When Cl2 on hydroxylated h-La2O3(0001) (10.0 OH/nm²) (coverage 0.83 per nm², reacted: split into 2 × Cl (on La), 1 Cl-Cl bond opened) is calculated with HSE06-D3//r2SCAN+rVV10 (remark: not checked against measurements; one of several forms of this termination; the surface is metastable, as it has a lower form; other products may be lower), the E_ads for reactive adsorption from the gas phase (negative if exothermic) is -2.20 eV.
When a Ga atom (bonded to 5 O; to 4 O without the defect; 3.09 Å from the defect) at an O vacancy holding one H (charge -1; as H on metal; the missing O was bonded to 3 Ga; nearest metals Ga at 2.1 Å, Ga at 2.2 Å, Ga at 2.3 Å, Ga at 3.1 Å and Ga at 3.7 Å) in amorphous In-Ga-O with In:Ga = 1:5 is calculated with r²SCAN (remark: not checked against measurements; a learned potential made the glass; metals trap two of the electrons, and in HSE06 such forms are almost never as stable as charge +1; includes a lasting rearrangement of the glass; without the cell's charged background, about 0.2 eV higher per unit of positive charge; with the core hole its sign may differ), the initial-state gallium 1s core-electron binding energy minus its mean value in the film without defects is -0.23 eV and the Ga 1s binding energy shift in the initial-state approximation, relative to the same atom without the defect is -0.49 eV.
When an In atom (bonded to 5 O; 2.94 Å from the defect) at interstitial H (charge +1; as a hydroxyl; nearest metals Ga at 2.4 Å, In at 2.6 Å, In at 2.9 Å, Zn at 3.0 Å and Ga at 3.1 Å) in a-InGaZnO (In:Ga:Zn = 2:3:1) is calculated with r²SCAN (remark: not checked against measurements; a learned potential made the glass; includes a lasting rearrangement of the glass; without the cell's charged background, about 0.2 eV higher per unit of positive charge; with the core hole its sign may differ), the initial-state indium 1s core-electron binding energy minus its mean value in the film without defects is -0.01 eV and the In 1s binding energy shift in the initial-state approximation, relative to the same atom without the defect is -0.26 eV.
We ran r2SCAN with HSE06 band edges on a Sb-for-Ga substitution in zinc blende GaP (μi = μi(pure element) for every species) (remark: not checked against measurements) and found that its midgap formation energy is 3.15 eV and its favored charge state for the Fermi level at the gap center is 1 e.
When an O atom (bonded to 1 In and 2 Ga at 1.85 to 2.16 Å) in amorphous InGaZnO4 of low density (5.53 g/cm³) (defect-free, quenched sample 2) is calculated with HSE06 on r2SCAN geometries (remark: such values missed their lab check; a learned potential made the glass), the oxygen-17 quadrupolar coupling C_Q is 4.42 MHz.
We ran r²SCAN on polar orthorhombic HfO2 containing Zr on 75% of the cation sites in a planar arrangement, adjacent cation planes normal to the a axis being filled in turn (uniform P → −P switching, polar ↔ spacer layer conversion, unstressed Zr24Hf8O64 cell) (remark: not checked against measurements; another path to the same state is lower) and found that its energy barrier for polarization reversal is 74.6 meV per formula unit.
When the elementary step MoCl4* + SiH3* → MoCl3* + SiH3Cl* on Si-terminated tetragonal MoSi2(112) is calculated with harmonic transition-state theory on r2SCAN+rVV10//rev-vdW-DF2 (remark: the same calculation in rev-vdW-DF2 missed its lab check on barriers; further bonds break past the saddle), the log10 of the forward rate constant in s⁻¹ at 200 °C, per site at unit coverages is 3.9, the log10 of the forward rate constant in s⁻¹ at 300 °C, per site at unit coverages is 5.1, the log10 of the forward rate constant in s⁻¹ at 400 °C, per site at unit coverages is 6.0 and the log10(k_rev/s⁻¹) at 300 °C, per site at unit coverages is -2.4.
We ran transition-state theory on HSE06-D3(BJ)//r2SCAN+rVV10 on the reaction Mo(cht)(CO)3 → Mo(cht)(CO)2* + CO (Mo(cht)(CO)3 = tricarbonyl(cycloheptatriene)molybdenum) at a full inhibitor layer of aniline (bound by aniline + OH* → C6H6N* + H2O; 4.5 per nm²) on a-Al2O3 (7.2 OH/nm²) (1.11 nm² surface unit cell, gas-phase pressure of 10 Pa) (remark: not checked against measurements; a structure isn't fully relaxed; from a constrained structure, not a true saddle; one patch of a glass that a learned potential made; other bonds change too; the slab has a lower form; with estimated vibrations) and found that its lg(k/s⁻¹) for the reaction starting from the adsorbed state, 250 °C is -70.2.
We ran scalar-relativistic r2SCAN on a pair of neutral Ru and Os atoms in vacuum (spin-polarized (unrestricted), lowest state found) and found that its 2M_S at R = 0.45 Å is 4, its 2M_S at R = 0.5 Å is 4, its 2M_S at R = 0.6 Å is 6, its 2M_S at R = 0.7 Å is 6, its 2M_S at R = 0.9 Å is 4 and its 2M_S at R = 1 Å is 4.
We ran r2SCAN-D4/SMD//B3LYP-D4 with no outer waters on the aqueous conversion of [Co(SO4)(H2O)5]⁺ (octahedral, singlet, ligand bound by 1 sulfuryl O) to [Co(SO4)(H2O)4]⁺ (octahedral, singlet, ligand bound by 2 sulfuryl O) (balanced by liquid water; ligand, in any protonation state: sulfate) (remark: not checked against measurements) and found that its standard Gibbs energy change at 25 °C is 4.8 kJ/mol.
When tetrakis(dimethylamido)hafnium adsorbed on a full inhibitor layer of methanesulfonic acid (bound by MeSO3H + OH* → CH3SO3* + H2O; 3.4 per nm²) on a-SiO2 (4.1 OH/nm²) (1.45 nm² surface unit cell, gas-phase pressure of 10 Pa) is calculated with transition-state theory on ωB97M-V//r2SCAN+rVV10 (remark: not checked against measurements; one patch of a glass that a learned potential made; the adsorbed precursor has a lower state, perhaps behind a barrier; the slab has a lower form; with estimated vibrations), the log10(θ) at adsorption-desorption equilibrium for the intact molecule, 250 °C, reactions ignored is -9.4.
We ran CCSD(T)//ωB97X-D3(BJ) on gaseous BH2(SiMe3) (name: (trimethylsilyl)borane) (remark: not checked against measurements) and found that its first vertical ionization energy is 9.81 eV, its adiabatic ionization energy (rearranged cation) is 8.39 eV, its vertical electron affinity (VEA) is 0.38 eV, its adiabatic electron affinity is 0.68 eV and its negative-ion vertical detachment energy is 0.81 eV.